[r²SCAN] Cs4Zn2PbSn (Amm2, no. 38): r2SCAN gap without the coupling = 0.86 eV
[r²SCAN] Pb3MgCl8 (R-3m, no. 166): r2SCAN gap without the coupling = 3.60 eV
[r²SCAN] Sr11InP9 (Iba2, no. 45): r2SCAN gap without the coupling = 1.65 eV
[r²SCAN] Ba2Ti3O8 (C2/m, no. 12): r2SCAN gap without the coupling = 3.09 eV
[r²SCAN] CaPd(PO4)2 (P-3, no. 147): r2SCAN gap without the coupling = 2.05 eV
[r²SCAN] C30H34O2 (P-1): r2SCAN gap without the coupling = 3.04 eV
[r²SCAN] FrMgSb (P4/nmm, no. 129): r2SCAN gap without the coupling = 1.19 eV
[r²SCAN] Ag2BiSbSe4 (Imma): r2SCAN gap without the coupling = 0.39 eV
[r²SCAN] Cs2PtI2Br4 (I4/mmm, no. 139): r2SCAN gap without the coupling = 0.82 eV
[r²SCAN] BeAs2 (C2/c): r2SCAN gap without the coupling = 0.63 eV
[r²SCAN] MgZr(BO3)2 (R-3): r2SCAN gap without the coupling = 4.84 eV
[r²SCAN] C8H2ClIN2S2Se2 (Pc, no. 7): r2SCAN gap without the coupling = 1.34 eV
[r²SCAN] Ba4PSe2Cl (P2/m, no. 10): r2SCAN gap without the coupling = 0.84 eV
[r²SCAN] PtSe2O5 (C2/c): r2SCAN gap without the coupling = 1.21 eV
[r²SCAN] C14H20Cl2N4O4 (P-1): r2SCAN gap without the coupling = 2.89 eV
[r²SCAN] Fr2(NO2)(NO3) (Ima2, no. 46): r2SCAN gap without the coupling = 2.86 eV
[r²SCAN] ZrCl3 (C2/m, no. 12): r2SCAN gap without the coupling = 0.57 eV
[r²SCAN] Fr2BrCl (R-3m): r2SCAN gap without the coupling = 4.62 eV
[r²SCAN] C6H8O3 (P21/c): r2SCAN gap without the coupling = 3.96 eV
[r²SCAN] C9H11N3O2 (P-1, no. 2): r2SCAN gap without the coupling = 3.64 eV
[r²SCAN] ScWReO8 (P3m1, no. 156): r2SCAN gap without the coupling = 3.66 eV
[r²SCAN] C14H12O5S (P-1, no. 2): r2SCAN gap without the coupling = 3.23 eV
[r²SCAN] RbGa3 (I-4m2): r2SCAN gap without the coupling = 0.43 eV
[r²SCAN] Zr2Se3S (Pmn21): r2SCAN gap without the coupling = 0.82 eV